Computed values

crystal & symmetry & system & theory & remark & result & measured \\
\hline
CsInSnTe4 & I-4 & - & r2SCAN & - & net magnetic moment 0.0 μB per atom & - \\
KIO3 & I-42m & - & r2SCAN & - & density 3.99 g/cm³; energy above competing phases 5 meV/atom; cohesive energy 3.12 eV/atom & KIO3 (monoclinic): density 3.93 g/cm³ (305 K) \\
CsTaB2O6 & Pmn21 & - & DD-r2SCANH with spin-orbit coupling & - & excess of the least direct gap over the band gap by DD-r2SCANH 0.32 eV & - \\
glaserite-type K3LuV2O8 & - & - & r2SCAN & without LO-TO splitting & highest zone-center phonon frequency 967 cm⁻¹ & - \\
CdSb2O4 & C2/m & - & DD-r2SCANH with spin-orbit coupling & - & excess of the least direct gap over the band gap by DD-r2SCANH 0.14 eV & - \\
KTlPb & P4/nmm & - & a learned potential, Reuss's bound at 300 K, on a structure that the potential relaxed and DFT didn't & - & Reuss bulk modulus at 300 K by a learned potential 18 GPa & - \\
Pa2UO8 & Cmmm & temperature: 300 & Boltzmann equation in PET-OMat, on a structure that the potential relaxed and DFT didn't & - & mean lattice thermal conductivity at 300 K by the Boltzmann equation in a learned potential 6.26 W/(m K); lattice thermal conductivity in its best direction at 300 K by the Boltzmann equation in a learned potential 9.67 W/(m K); lattice thermal conductivity in its worst direction at 300 K by the Boltzmann equation in a learned potential 4.18 W/(m K); ratio of the best direction's lattice thermal conductivity to the worst's at 300 K by the Boltzmann equation in a learned potential 2.31; mean lattice thermal conductivity with one isotope of each element at 300 K by the Boltzmann equation in a learned potential 6.26 W/(m K); mean width of the phonons, as a share of their frequency, at 300 K by the Boltzmann equation in a learned potential 4.4 % & - \\
Hf3Sb & I-4 & - & r2SCAN & - & root-mean-square Fermi velocity 1.79 10⁵ m/s & - \\
La3Sb2Te & Immm & - & r2SCAN+rVV10 & - & density 6.33 g/cm³; energy above competing phases -3 meV/atom; cohesive energy 5.14 eV/atom; states at Fermi level 0.35 per eV per atom & - \\
Mg2Pt3CuBi3 & P3m1 & - & r2SCAN+rVV10, from the optical spectrum & - & plasma energy of the free electrons 5.23 eV & - \\
ScTaO4 & I-4m2 & temperature: 300 & r2SCAN & - & lattice thermal conductivity in its best direction at 300 K by the Boltzmann equation in r2SCAN 16.41 W/(m K); lattice thermal conductivity in its worst direction at 300 K by the Boltzmann equation in r2SCAN 4.72 W/(m K); ratio of the best direction's lattice thermal conductivity to the worst's at 300 K by the Boltzmann equation in r2SCAN 3.48; mean lattice thermal conductivity with one isotope of each element at 300 K by the Boltzmann equation in r2SCAN 12.52 W/(m K); mean width of the phonons, as a share of their frequency, at 300 K by the Boltzmann equation in r2SCAN 1.9 %; share of the lattice thermal conductivity that is tunnelling between modes at 300 K by the Boltzmann equation in r2SCAN 2 % & - \\
cubic KOsO3 & - & - & r2SCAN & - & density 7.81 g/cm³; energy above competing phases 43 meV/atom; cohesive energy 4.93 eV/atom & - \\